At the PBE+D3(BJ) level, a sheet of VS2 [P-3m1] (5 layers) shows a DOS near E<sub>F</sub> (about ±0.2 eV) of 0.684 states/eV per atom.

According to LDA, the (0001) surface of SnGe [R-3m] (21.5 Å film, hydrogen-capped) has a DOS near E<sub>F</sub> (about ±0.2 eV) of 0.033 states/eV per atom.

According to LDA, the (110) surface of Mo [Im-3m] (11.0 Å film) has a DOS near E<sub>F</sub> (about ±0.2 eV) of 0.823 states/eV per atom.

According to PBE+SOC, rock-salt HfC has a DOS near E<sub>F</sub> (about ±0.2 eV) of 0.134 states/eV per atom.

According to PBEsol, an In<sub>2</sub>GaTe<sub>2</sub>Se(11-20) slab [P3m1] (6.3 Å thin film) has a DOS near E<sub>F</sub> (about ±0.2 eV) of 0.188 states/eV per atom.

At the r2SCAN level, Ta<sub>2</sub>Mo<sub>2</sub>CN [I-4m2] shows a DOS near E<sub>F</sub> (about ±0.2 eV) of 0.437 states/eV per atom.

According to PBEsol, TiCrC<sub>2</sub> (titanium chromium carbide) [R-3m] has a DOS near E<sub>F</sub> (about ±0.2 eV) of 0.472 states/eV per atom and a Fermi-surface average of v<sub>F</sub> of 2.913 10⁵ m/s.

At the PBEsol+D3(BJ) level, a (0001) slab of InCu<sub>3</sub>O<sub>2</sub> (indium copper oxide) [R-3m] (9.7 Å thin film) shows a DOS near E<sub>F</sub> (about ±0.2 eV) of 0.052 states/eV per atom.

According to PBE, the (001) surface of Hf2NbN3 [Immm] (4.7 Å film) has a DOS near E<sub>F</sub> (about ±0.2 eV) of 0.701 states/eV per atom.

According to PBEsol+D3, a (1 0 0) slab of Ag<sub>3</sub>Sb (silver antimonide) [Pmmn] (4.9 Å thin film) has a DOS near E<sub>F</sub> (about ±0.2 eV) of 0.205 states/eV per atom.

According to PBE, a γ′-Ni<sub>3</sub>Ga(1 1 1) slab (8.3 Å thin film) has a DOS near E<sub>F</sub> (about ±0.2 eV) of 0.986 states/eV per atom, a DOS spin polarization near E<sub>F</sub> of -45.60 % and a highest spin moment of any atom of 0.305 μ_B.

At the PBEsol level, a (1 1 0) slab of V-W compound V<sub>2</sub>W<sub>3</sub> [C2/m] (12.3 Å thin film) shows a DOS near E<sub>F</sub> (about ±0.2 eV) of 0.816 states/eV per atom.

At the PBE level, rock-salt MnO [Fm-3m] (remark: not the ground state) shows a DOS near E<sub>F</sub> (about ±0.2 eV) of 0.448 states/eV per atom, a Fermi-surface average of v<sub>F</sub> of 3.435 10⁵ m/s, a DOS spin polarization near E<sub>F</sub> of 42.89 % and a highest spin moment of any atom of 4.332 μ_B. In the lab, MnO (Fm-3m) shows an ordered moment of 4.58 μB (for Mn).

At the LDA level, a (0 1 0) slab of HfTiSi<sub>2</sub> (hafnium titanium silicide) [P2<sub>1</sub>/m] (5.5 Å thin film) shows a DOS near E<sub>F</sub> (about ±0.2 eV) of 0.536 states/eV per atom.

According to PBE, the (010) surface of HfGe2 [Cmcm] (7.4 Å film) has a DOS near E<sub>F</sub> (about ±0.2 eV) of 0.529 states/eV per atom.

At the LDA level, an α-Ti(11-20) slab [P6<sub>3</sub>/mmc] (4.3 Å thin film) shows a DOS near E<sub>F</sub> (about ±0.2 eV) of 1.909 states/eV per atom.